We ran r2SCAN+rVV10 on GeSeS [Pmm2] (at 300 K) and found that its median group speed of heat-carrying modes in the direction of poorest heat conduction is 1.2 km/s and its median heat-carrier lifetime in the least thermally conductive direction is 34 ps.

When hole transport in Sr3Ga3N5 [P-1] is calculated with r2SCAN with spin–orbit coupling, the thermoelectric power (TEP) at room temperature with doping of 1e+18 per cubic centimetre is 602 uV/K, the thermoelectric power (TEP) at room temperature with doping of 1e+19 per cubic centimetre is 405 uV/K, the thermoelectric power (TEP) at room temperature with doping of 1e+20 per cubic centimetre is 218 uV/K and the thermoelectric power (TEP) at room temperature with doping of 1e+21 per cubic centimetre is 65 uV/K.

We ran DFT-r2SCAN on N 1s in ZnWN2 [P63mc] (reference: TiN, in space group 225) and found that its Fermi-level-referenced binding energy (BE) is 397.72 eV, its ΔBE is 0.55 eV, its initial-state component of the XPS chemical shift is 0.30 eV and its core-hole screening contribution to the binding energy shift is 0.25 eV.

We ran DFT-r2SCAN on wurtzite-stannite Cu2MgSiS4 (at 300 K) and found that its cutoff frequency for 50% of the phonon heat transport is 37 cm-1 and its cutoff frequency for 90% of the phonon heat transport is 68 cm-1.

When CuInCr4S8 [F-43m] is calculated with DFT-r2SCAN, the formation energy per atom is -0.98 eV/atom.

We ran r2SCAN+rVV10 on Bi4GeS7 [P-3m1] and found that its formation energy per atom is -0.37 eV/atom.

When hole transport in ScAlN2 [Pmc21] is calculated with HSE06 with spin–orbit coupling, the thermoelectric power (TEP) at room temperature with doping of 1e+18 per cubic centimetre is 586 uV/K, the thermoelectric power (TEP) at room temperature with doping of 1e+19 per cubic centimetre is 391 uV/K, the thermoelectric power (TEP) at room temperature with doping of 1e+20 per cubic centimetre is 218 uV/K and the thermoelectric power (TEP) at room temperature with doping of 1e+21 per cubic centimetre is 96 uV/K.

We ran DFT-r2SCAN on Ca2La3Sb3O14 [R-3m] (at 600 K) and found that its lattice thermal conductivity along the a axis is 1.8 W m-1 K-1, its κ_lat (b axis) is 1.8 W m-1 K-1 and its lattice thermal conductivity along the c axis is 1.8 W m-1 K-1.